{"compound": "FeCo2Ni2", "space_group": "I4mm", "method": "r2SCAN", "net moment [μB/atom]": 1.6}